First-principles data

[r2SCAN+rVV10] Mg3Cd2ZnTe6 (P-4m2), As substituting for Te (site 2 of 3), 1 in 24 (remark: doubtful): total magnetic moment per cell = 0.955 μB, largest single-site spin moment (m_max) = 0.253 μB
[DFT (PBEsol)] LiNbO3-type zinc metagermanate (R3c), Rh substituting for Ge, x_Rh = 25%: total magnetic moment per cell = 1 μB, largest single-site spin moment (m_max) = 0.469 μB
[DFT (PBEsol)] tetragonal Co4Pt5 intermetallic (I4/mmm), Au substituting for Pt (next to 8 Co and 4 Pt), 1/15 substitution (remark: doubtful): total magnetic moment per cell = 27.98 μB
[PBEsol+SOC] cubic Y2O3 (Ia-3), Nb substituting for Y (site 1 of 2), 1 in 16: total magnetic moment per cell = 1.995 μB, largest single-site spin moment (m_max) = 1.301 μB, largest magnitude of the atomic orbital moment μL = 0.260 μB
[BLYP] Na3Ca2TaO6 (Fddd), neutral Ca vacancy, 24-atom cell: total magnetic moment per cell = 2 μB, largest single-site spin moment (m_max) = 0.544 μB
[DFT (PBEsol)] rhombohedral uranium calcium oxide (UCaO4) (R-3m), neutral interstitial F, supercell of 24 atoms: total magnetic moment per cell = 1 μB, largest single-site spin moment (m_max) = 0.188 μB
[LDA+U] monoclinic rubidium cobalt iodide (Rb2CoI4) (P21/m), neutral I-site vacancy (site 1 of 3), supercell of 28 atoms: total magnetic moment per cell = 11 μB, largest single-site spin moment (m_max) = 2.455 μB
[DFT (r2SCAN)] rhombohedral yttrium scandium oxide (Y3ScO6) (R-3), Ti substituting for Y, 1/12 substitution: total magnetic moment per cell = 1 μB, largest single-site spin moment (m_max) = 0.731 μB
[DFT (r2SCAN)] akimotoite (MgSiO3) (R-3), Au substituting for Si, 12.5% Au: total magnetic moment per cell = 1 μB, largest single-site spin moment (m_max) = 0.377 μB
[DFT (r2SCAN)] MnAlSi (Pnma), neutral Al vacancy, 24-atom cell (remark: doubtful: the moment doesn't fit the electron count, so bands are partly filled on this k-mesh): total magnetic moment per cell = 1.5 μB, largest single-site spin moment (m_max) = 1.394 μB
[SCAN+rVV10] tetragonal silver indium fluoride (Ag5InF8) (I-4), neutral native F interstitial, supercell of 28 atoms: total magnetic moment per cell = 1 μB, largest single-site spin moment (m_max) = 0.347 μB
[DFT (LDA)] L12 Pt3Sn, Ni substituting for Sn, 1/8 substitution (remark: doubtful): total magnetic moment per cell = 0.000 μB